Computed values

Formula & Space group & System & experimental value & Method & Remark & Result \\
\hline
trigonal beryllium dichloride (BeCl$_2$) & P$\bar{3}$m1, No. 164 & ultrathin sheet, 1 layer & - & rev-vdW-DF2 & - & cleavage energy 0.26 J/m^2 \\
Na3ClI2 & P-3m1 & (11-20) surface, 8.8 Å film & - & PBE & - & VBM depth below vacuum 5.81 eV \\
cubic lead dichloride (PbCl$_2$) & Fm$\bar{3}$m, No. 225 & neutral vacancy on the Cl sublattice (VCl), 24-atom cell & - & r²SCAN & - & average outward displacement of the defect's nearest neighbors -0.009 Å; displacement d$_{max}$ of the most displaced host atom 0.040 Å \\
tetragonal ScSi$_2$NbO$_8$ & I$\bar{4}$m2, No. 119 & Nb-site Ta (TaNb), 1 in 4 & - & PET-OMat-S (machine-learned potential) & - & energy of substitution -1.18 eV \\
Na3Pb2 & C2/m & - & - & PET-OMat-S (machine-learned potential) & - & volume 31.6 Å³ per atom \\
rhombohedral AlBAs$_2$ & R3m, No. 160 & (11$\bar{2}$0) surface plane, 9.3 Å film & - & PET-OMat-S (machine-learned potential) & - & E$_{surf}$ 0.53 J/m^2 \\
monoclinic Sn$_3$TiS$_4$Se$_4$ & C2/m, No. 12 & neutral Sn-on-Se antisite defect (SnSe), 24-atom cell & - & PBEsol & - & average outward displacement of the defect's nearest neighbors 0.183 Å; displacement d$_{max}$ of the most displaced host atom 0.479 Å \\
Co3NiSi4 & R3 & neutral Ni vacancy, 32-atom cell & - & r²SCAN & - & near-Fermi-level density of states (DOS, window half-width ≈ 0.4 eV) 0.334 states/eV per atom \\
rhombohedral AlScInLuO$_6$ & R3, No. 146 & - & - & BLYP & - & energy relative to the composition-weighted average of Lu$_2$ScAlO$_6$ and In$_2$ScAlO$_6$ in their R3 forms 0.968 meV per atom \\
rhombohedral Nb$_2$CN & R$\bar{3}$m, No. 166 & - & - & MACE-MPA-0 (machine-learned potential) & - & volume 11.2 Å³ per atom \\
CuAu2 & C2/c & (001) surface, 11.4 Å film & - & PBEsol & - & ⟨d$_{NN}$⟩ 2.703 Å; film thickness t from the outermost nuclear positions 9.226 Å; shortest interatomic distance 2.673 Å \\
BN & P-6m2 & sheet, 1 layer & BN (cubic, F-43m): electron affinity = -0.3 eV & r²SCAN & - & electron affinity (EA) 0.81 eV \\
orthorhombic perovskite calcium titanium oxide & - & (001) surface plane, 5.3 Å film & bulk CaTiO3 (orthorhombic perovskite, Pnma): smallest direct gap = 3.5 eV (Gamma-Gamma, approximate) & HSE06 & - & theoretical direct band gap 4.692 eV \\
WMoO6 & P4mm & Nb substituting for W, under -1.5% of biaxial strain in the (001) plane, 1 in 4 & - & PBE & - & cell parameter a 5.251 Å; c-axis length 4.235 Å; ⟨d⟩ from the doped site to its 5 NNs 1.921 Å; ΔV$_{atom}$/V$_{atom}$ 1.568 % \\
AlB2-type hafnium diboride & P6/mmm, No. 191 & (11$\bar{2}$0) surface plane, 6.3 Å film & bulk HfB2 (P6/mmm): band gap = 0 eV (a metal, no gap) & PBEsol & - & theoretical band gap 0.00 eV \\
orthorhombic WTi & Cmmm, No. 65 & - & - & PBEsol & - & formation energy -0.03 eV per atom \\
monoclinic ordered Sn$_{0.5}$Ge$_{0.5}$O$_2$ & P2$_1$/c, No. 14 & (010) surface plane, 9.3 Å film & - & HSE06 & - & electron affinity (EA) 5.98 eV \\
Co3NiCu2 & C2/m & (100) surface, 8.3 Å film & - & LDA & - & near-Fermi-level density of states (DOS, window half-width ≈ 0.2 eV) 1.280 states/eV per atom; spin polarization P close to the Fermi level -74.88 %; max. atomic spin moment m$_s$ 1.555 μB \\
Ta3NbN4O4 & Cm & - & - & MACE-MPA-0+D3(BJ) (machine-learned potential) & - & volume 13.7 Å³ per atom \\
hexagonal Co$_3$Ti$_3$Ge$_2$Si & P$\bar{6}$, No. 174 & - & - & PBEsol & - & near-Fermi-level density of states (DOS, window half-width ≈ 0.4 eV) 0.744 states/eV per atom \\
orthorhombic MoTa & Cmmm, No. 65 & Mo-site Mn (MnMo), 25% Mn & - & PW91 & - & near-Fermi-level density of states (DOS, window half-width ≈ 0.4 eV) 0.714 states/eV per atom \\
In2O3 & Pbcn & (010) surface, 8.4 Å film & bulk In2O3 (Ia-3): band gap = 2.6 eV & HSE06@PBE & - & theoretical direct band gap 1.524 eV \\
orthorhombic cadmium(II) selenide (CdSe) & Cmc2$_1$, No. 36 & neutral Cd self-interstitial (Cd$_{\mathrm{i}}$), under -0.8% of biaxial strain in the (11-20) plane, 32-atom cell & undoped CdSe (phase not stated): band gap = 1.7 eV (bulk macrocrystals) & PBEsol & - & theoretical largest energy gap near the Fermi level 0.290 eV; theoretical energy gap between occupied and unoccupied states 0.290 eV \\
C & - & sheet & - & HSE06+D3(BJ) & doubtful & work function Φ 4.31 eV \\